Calculations on the reaction [C2F3O2]* + Mo(CO)6 → [C2F3O2]Mo(CO)5* + CO at a full inhibitor layer of CF3COOH (bound by CF3COOH + OH* → C2O2F3* + H2O; 3.4 per nm²) on amorphous SiO$_{2}$ with 4.1 OH/nm² (A = 1.45 nm², P = 10 Pa) with transition-state theory on rev-vdW-DF2//r2SCAN+rVV10 (remark: not checked against measurements; an unconfirmed saddle; one patch of a glass that a learned potential made; the slab has a lower form; with estimated vibrations) yield an Arrhenius activation energy at 250 °C, relative to the adsorbed state of 1.44 eV, a base-10 logarithm of the unimolecular rate constant from the adsorbed state in s⁻¹ at 250 °C of -1.1, a decadic logarithm of the reverse reaction rate constant, k in s⁻¹, at 250 °C of 8.5 and a log10 of the reaction probability per surface collision at 250 °C of -14.4.